DFT results

| formula | space group | functional | magnetic moment [μB/atom] |
|---|---|---|---|
| Ti4Ni2O | Fd-3m | optB88-vdW | 0.10 |